Computed values

Task: estimate the RPBE//rev-vdW-DF2 result for the elementary step HCHO(ad) → HCO(ad) + H(ad) on acac-modified Rh(111) (ligand density 1.9 nm⁻²) (1.57 nm² cell, acac: acetylacetonate).
Answer: forward barrier E_a,fwd, referenced to the adsorbed reactant 0.14 eV and reverse activation barrier from the separately adsorbed products 0.46 eV

Q: What does r2SCAN+rVV10//rev-vdW-DF2 give for the reaction Ir(hfac)(CO)2* → Ir(hfac)(CO)* + CO* on Ir(111) precovered with 5.6 CO per nm² (1.61 nm² cell, hfac: hexafluoroacetylacetonate) (remark: the same calculation in rev-vdW-DF2 missed its lab check on clean surfaces' barriers)?
A: The forward barrier E_a,fwd, referenced to the adsorbed reactant is 0.15 eV, the transition-state energy relative to the gas-phase reactant is -2.25 eV and the transition-state destabilisation relative to the clean surface, both energies referenced to the gas (positive = less stable) is 1.08 eV.